Computed values

| formula | symmetry | system | theory | remark | anisotropic component (A∥ − A_iso)/2 of the ⁹¹Zr hyperfine tensor [MHz] |
|---|---|---|---|---|---|
| monoclinic ZrO2 | P21/c, monoclinic | Ga–N defect pair (Ga_Zr–N_O), charge +1, spin 1/2, on the O site with 3 Zr at a mean 2.09 Å, about C1 symmetry, nucleus: Zr with 6 O at 2.03 to 2.30 Å and 1 N at 2.23 Å, 2.23 Å from the atom with the most spin | r²SCAN on HSE06 geometries | this charge is never the stable one; the isotropic part lacks core polarization; in a test radical the isotropic part was over 25% off the all-electron value | 0.50 |
| ZrHfO4 | Pc, monoclinic | Ta–H defect pair (Ta_Hf–H_i), polar orthorhombic phase, Hf and Zr in alternate (001) planes, charge -1, spin 1/2, about C1 symmetry, nucleus: Zr with 7 O at 2.03 to 2.27 Å, 3.42 Å from the atom with the most spin | DD-PBE0 on HSE06 geometries | hardly checked against measurements for such a metal; the isotropic part lacks core polarization | 0.66 |